Computed values

We ran PBEsol on ordered Cd0.625Mg0.375S0.875Te0.125 in Cm, monoclinic and found that its computed lowest direct band-gap energy E_dir is 1.357 eV.
When W4Ni3 in P6/mmm is calculated with EAM (force field), the single-crystal elastic constant C44 is 68.63 GPa and the ν_H is 0.298.
We ran r2SCAN on Al6BAs7 in R3m, rhombohedral ((0001) plane strained biaxially by +1.5%) and found that its average volume per atom is 22.1 A^3/atom.
When Pd3Se2 in Cmcm, orthorhombic is calculated with PBEsol, the ΔH_f is -0.25 eV atom⁻¹.